Calculated properties

Crystal; Method; Result
Σ17 (530)[001] symmetric tilt grain boundary in bcc Mo; r2SCAN meta-GGA; nearest-neighbor Mo-Mo distance (shortest) 2.45 angstrom
the (32-54) twin boundary in WC-type MoP; r2SCAN meta-GGA; "nearest-neighbor Mo-Mo distance 2.82 angstrom; d_min(Mo-P) 2.34 angstrom; nearest-neighbor P-P distance 2.13 angstrom"